Computed values

crystal & case & functional & remark & result \\
\hline
Σ = 25 (710) symmetric tilt boundary with a [001] tilt axis in fcc Cu & - & RPBE & not checked against measurements; a lower structure may exist; may depend on the cell's size & W_sep 1.99 J m⁻² \\
Σ13 (320)[001] STGB in CsCl-type RhAl & - & RPBE & not checked against measurements & W_sep 2.28 J m⁻² \\
Σ19(532) STGB with a [-111] tilt axis in bcc-Mo & - & RPBE & not checked against measurements & W_sep 4.03 J m⁻² \\
(111) twin boundary of monoclinic ZrO2 & - & PBEsol & not checked against measurements & W_sep 1.60 J m⁻² \\
Σ31 (651)[-111] symmetric tilt grain boundary in bcc W & - & r²SCAN & not checked against measurements & W_sep 5.09 J m⁻² \\
the (10-18)[1-210] symmetric tilt grain boundary in hcp Ru & - & RPBE & not checked against measurements; the cut leaves faces that lie above the crystal's plain ones & W_sep 4.10 J m⁻² \\
Σ5(740)/(810)[001] asymmetric tilt GB in fcc Rh & - & RPBE & not checked against measurements & W_sep 3.09 J m⁻² \\
the C11b MoSi2(110) / 7.1 N atoms per nm² / C11b MoSi2(110) junction & listed from the bottom up, close-packed rows parallel & RPBE & the same calculation in r2SCAN missed its lab check; an idealized interface & work of separation for the easiest cleavage plane 2.21 J m⁻² \\